{"compound": "WMo₂Te₄Se₂", "space_group": "#156", "method": "r2SCAN+rVV10 shifted to the HSE06 gap", "refractive index at long wavelengths": 3.79, "electronic permittivity": 14.3, "refractive index at 589 nm": 4.39, "birefringence at long wavelengths": 0.840, "birefringence at 589 nm": 1.012, "onset of direct absorption at 1 per μm [eV]": 1.36}
{"compound": "C₄H₁₂N₂S₂Zn", "space_group": "#15", "method": "r2SCAN+rVV10", "distance to the next valence band [eV]": 0.00}
{"compound": "NH4Sb(PO4)F·H2O", "space_group": "P-1", "method": "r2SCAN+rVV10", "volume [Å³/atom]": 10.1}
{"compound": "C₁₄H₁₈N₂Ni₂O₁₄", "space_group": "#2", "method": "r2SCAN+U+rVV10", "computed least direct gap [eV]": 2.85}
{"compound": "MgAu₄", "space_group": "#87", "method": "r²SCAN", "electrons per atom (filled shells, Au 5d)": 9.8, "band centre from the Fermi level (filled shells, Au 5d) [eV]": -4.56}
{"compound": "Fr2KErCl6", "space_group": "Fm-3m", "method": "r2SCAN+rVV10", "electron effective mass [m_e]": 0.39}
{"compound": "Cu₂CrS₄", "space_group": "#121", "method": "r2SCAN+rVV10", "electron density of states mass [m_e]": 1.9, "effective density of conduction states at 300 K [per cm³]": 6.8e+19, "distance to the next conduction band [eV]": 0.03, "hole mass [m_e]": 0.92, "hole density of states mass [m_e]": 3.0, "effective density of valence states at 300 K [per cm³]": 1.3e+20}
{"compound": "KC₃O₄N₅", "space_group": "#14", "method": "r2SCAN shifted to the HSE06 gap", "refractive index at long wavelengths": 1.96, "electronic permittivity": 3.82, "refractive index at 589 nm": 2.18, "birefringence at long wavelengths": 0.286, "birefringence at 589 nm": 0.482, "onset of direct absorption at 1 per μm [eV]": 2.61}
{"compound": "Na₂LiPS₄", "space_group": "#121", "method": "r²SCAN", "r2SCAN gap without the coupling [eV]": 2.71}
{"compound": "Ti₃Ir₄Al₈", "space_group": "#225", "method": "r²SCAN", "elastic constant (C11) [GPa]": 287, "elastic constant (C12) [GPa]": 121, "elastic constant (C44) [GPa]": 118}
{"compound": "KSbI₄", "space_group": "#12", "method": "r2SCAN+rVV10 shifted to the HSE06 gap", "refractive index at 589 nm (at 29° from c)": 2.70, "refractive index at 589 nm (at 43° from a)": 2.84, "refractive index at 589 nm (along b)": 2.85}
{"compound": "Pt₂ZrO₆", "space_group": "#162", "method": "r²SCAN", "electrons per atom (filled shells, Pt 5d)": 7.6, "band centre from the valence band top (filled shells, Pt 5d) [eV]": -3.76, "electrons per atom (filled shells, Zr 4d)": 1.7, "band centre from the valence band top (filled shells, Zr 4d) [eV]": -4.05, "electrons per atom (filled shells, O 2p)": 4.9, "band centre from the valence band top (filled shells, O 2p) [eV]": -3.77}